Simulation summary

Q: What does DFT (r2SCAN) give for monoclinic Ir₃Y₃Si (C2/m, #12)?
A: The Si-site V_zz is 1.58 ×10²¹ V/m² and the quadrupole asymmetry parameter for silicon is 0.19.

Q: What does r²SCAN+rVV10 give for monoclinic VCsOCl₄ (C2, #5)?
A: The Cs-site V_zz is 2.68 ×10²¹ V/m², the quadrupole asymmetry parameter for cesium is 0.25, the magnitude of C_Q(Cs) is 0.222 MHz, the position of the highest-frequency peak in the cesium NQR spectrum is 0.047 MHz, the V-site V_zz is 2.13 ×10²¹ V/m² and the quadrupole asymmetry parameter for vanadium is 0.69.

Task: estimate the r²SCAN+rVV10 result for Tl3LaAc2Te6 (C2/m).
Answer: La-site V_zz 0.67 ×10²¹ V/m², quadrupole asymmetry parameter for lanthanum 0.57, magnitude of C_Q(La) 3.32 MHz, position of the highest-frequency peak in the lanthanum NQR spectrum 0.687 MHz, Ac-site V_zz 3.69 ×10²¹ V/m² and quadrupole asymmetry parameter for actinium 0.13

Task: estimate the r²SCAN+rVV10 result for tetragonal Ca₂Ba₂SbAsO (I4mm, #107).
Answer: O-site V_zz 0.85 ×10²¹ V/m², quadrupole asymmetry parameter for oxygen 0.00, magnitude of C_Q(O) 0.523 MHz and position of the highest-frequency peak in the oxygen NQR spectrum 0.157 MHz

Task: estimate the r²SCAN+rVV10 result for monoclinic C₁₀H₁₈Cl₂N₂O₄Zn (C2/c, #15).
Answer: N-site V_zz -2.47 ×10²¹ V/m², quadrupole asymmetry parameter for nitrogen 0.94, magnitude of C_Q(N) 1.22 MHz, position of the highest-frequency peak in the nitrogen NQR spectrum 1.20 MHz, Zn-site V_zz -1.15 ×10²¹ V/m² and quadrupole asymmetry parameter for zinc 0.64

Task: estimate the DFT (r2SCAN) result for tetragonal Sn₄Cu₂NbZr (P4mm, #99).
Answer: Zr-site V_zz -1.84 ×10²¹ V/m², quadrupole asymmetry parameter for zirconium 0.00, magnitude of C_Q(Zr) 7.81 MHz, position of the highest-frequency peak in the zirconium NQR spectrum 2.34 MHz, Nb-site V_zz -5.57 ×10²¹ V/m² and quadrupole asymmetry parameter for niobium 0.00

Task: estimate the DFT (r2SCAN) result for tetragonal NaLi₃N₄H₈ (I-4, #82).
Answer: Na-site V_zz -1.48 ×10²¹ V/m², quadrupole asymmetry parameter for sodium 0.00, magnitude of C_Q(Na) 3.73 MHz, position of the highest-frequency peak in the sodium NQR spectrum 1.86 MHz, N-site V_zz -7.59 ×10²¹ V/m² and quadrupole asymmetry parameter for nitrogen 0.81

Task: estimate the r²SCAN+rVV10 result for monoclinic PdGeTeS₂ (C2/m, #12).
Answer: Ge-site V_zz -3.92 ×10²¹ V/m², quadrupole asymmetry parameter for germanium 0.04, magnitude of C_Q(Ge) 18.6 MHz, position of the highest-frequency peak in the germanium NQR spectrum 3.10 MHz, Te-site V_zz 30.8 ×10²¹ V/m² and quadrupole asymmetry parameter for tellurium 0.54

Q: What does DFT (r2SCAN) give for tetragonal CdCaTl₂F₆ (P4/mmm, #123)?
A: The Cd-site V_zz is -2.13 ×10²¹ V/m² and the quadrupole asymmetry parameter for cadmium is 0.00.

Q: What does DFT (r2SCAN) give for Sc2Pd3Au4 (C2/m)?
A: The Sc-site V_zz is 0.64 ×10²¹ V/m², the quadrupole asymmetry parameter for scandium is 0.86, the magnitude of C_Q(Sc) is 3.40 MHz and the position of the highest-frequency peak in the scandium NQR spectrum is 0.671 MHz.

Task: estimate the DFT (r2SCAN) result for orthorhombic ZnPd₃Y₃ (Cmcm, #63).
Answer: Zn-site V_zz 7.54 ×10²¹ V/m², quadrupole asymmetry parameter for zinc 0.26, magnitude of C_Q(Zn) 22.3 MHz and position of the highest-frequency peak in the zinc NQR spectrum 6.59 MHz

Q: What does DFT (r2SCAN) give for orthorhombic Ag₃Ba₆O (Cmc2₁, #36)?
A: The O-site V_zz is 0.30 ×10²¹ V/m², the quadrupole asymmetry parameter for oxygen is 0.40, the magnitude of C_Q(O) is 0.184 MHz and the position of the highest-frequency peak in the oxygen NQR spectrum is 0.054 MHz.

Q: What does r²SCAN+rVV10 give for orthorhombic GaInCl₄ (Pnma, #62)?
A: The In-site V_zz is -3.43 ×10²¹ V/m², the quadrupole asymmetry parameter for indium is 0.13, the magnitude of C_Q(In) is 64.0 MHz, the position of the highest-frequency peak in the indium NQR spectrum is 10.7 MHz, the Ga-site V_zz is -0.97 ×10²¹ V/m² and the quadrupole asymmetry parameter for gallium is 0.20.

Task: estimate the DFT (r2SCAN) result for Mg2GaVO6 (R3).
Answer: Ga-site V_zz 13.2 ×10²¹ V/m², quadrupole asymmetry parameter for gallium 0.00, magnitude of C_Q(Ga) 54.6 MHz, position of the highest-frequency peak in the gallium NQR spectrum 27.3 MHz, V-site V_zz 3.18 ×10²¹ V/m² and quadrupole asymmetry parameter for vanadium 0.00

Q: What does DFT (r2SCAN) give for rhombohedral Al₃Pd₄Zr (R-3m, #166)?
A: The Zr-site V_zz is -4.92 ×10²¹ V/m², the quadrupole asymmetry parameter for zirconium is 0.00, the magnitude of C_Q(Zr) is 20.9 MHz and the position of the highest-frequency peak in the zirconium NQR spectrum is 6.28 MHz.

Task: estimate the DFT (r2SCAN) result for Hf2Mo3Si (P63/mmc).
Answer: Hf-site V_zz -10.3 ×10²¹ V/m², quadrupole asymmetry parameter for hafnium 0.00, magnitude of C_Q(Hf) 837 MHz, position of the highest-frequency peak in the hafnium NQR spectrum 179 MHz, Mo-site V_zz 5.81 ×10²¹ V/m² and quadrupole asymmetry parameter for molybdenum 0.91

Task: estimate the DFT (r2SCAN) result for tetragonal PdBa₂O₄ (I4/mmm, #139).
Answer: Ba-site V_zz -1.56 ×10²¹ V/m², quadrupole asymmetry parameter for barium 0.00, magnitude of C_Q(Ba) 8.93 MHz and position of the highest-frequency peak in the barium NQR spectrum 4.46 MHz

Task: estimate the r²SCAN+rVV10 result for orthorhombic GaNaCs₂P₂ (Ibam, #72).
Answer: P-site V_zz -5.14 ×10²¹ V/m² and quadrupole asymmetry parameter for phosphorus 0.38

Task: estimate the r²SCAN+rVV10 result for monoclinic C₇H₆BrNO (P2₁/c, #14).
Answer: O-site V_zz 20.3 ×10²¹ V/m², quadrupole asymmetry parameter for oxygen 0.63, magnitude of C_Q(O) 12.6 MHz, position of the highest-frequency peak in the oxygen NQR spectrum 3.53 MHz, N-site V_zz -10.5 ×10²¹ V/m² and quadrupole asymmetry parameter for nitrogen 0.69

Task: estimate the DFT (r2SCAN) result for orthorhombic In₂AgCu₂MgY₃ (Amm2, #38).
Answer: Mg-site V_zz 0.24 ×10²¹ V/m², quadrupole asymmetry parameter for magnesium 0.79, magnitude of C_Q(Mg) 1.16 MHz, position of the highest-frequency peak in the magnesium NQR spectrum 0.316 MHz, Cu-site V_zz 3.16 ×10²¹ V/m² and quadrupole asymmetry parameter for copper 0.39

Task: estimate the r²SCAN+U+rVV10 result for rhombohedral MnMg₃Cl₈ (R-3m, #166).
Answer: Mg-site V_zz 0.25 ×10²¹ V/m², quadrupole asymmetry parameter for magnesium 0.25, magnitude of C_Q(Mg) 1.19 MHz, position of the highest-frequency peak in the magnesium NQR spectrum 0.353 MHz, Mn-site V_zz 0.93 ×10²¹ V/m² and quadrupole asymmetry parameter for manganese 0.01

Task: estimate the DFT (r2SCAN) result for orthorhombic SnNi₅Y₁₂ (Immm, #71).
Answer: Sn-site V_zz 4.62 ×10²¹ V/m² and quadrupole asymmetry parameter for tin 0.41

Task: estimate the DFT (r2SCAN) result for monoclinic CuAcS₂ (P2₁/c, #14).
Answer: Cu-site V_zz 9.29 ×10²¹ V/m², quadrupole asymmetry parameter for copper 0.14, magnitude of C_Q(Cu) 49.4 MHz, position of the highest-frequency peak in the copper NQR spectrum 24.8 MHz, Ac-site V_zz -16.9 ×10²¹ V/m² and quadrupole asymmetry parameter for actinium 0.43

Task: estimate the DFT (r2SCAN) result for hexagonal InNi₃Ge₂ (P6/mmm, #191).
Answer: Ni-site V_zz 3.11 ×10²¹ V/m², quadrupole asymmetry parameter for nickel 0.15, magnitude of C_Q(Ni) 12.2 MHz, position of the highest-frequency peak in the nickel NQR spectrum 6.11 MHz, In-site V_zz 38.8 ×10²¹ V/m² and quadrupole asymmetry parameter for indium 0.00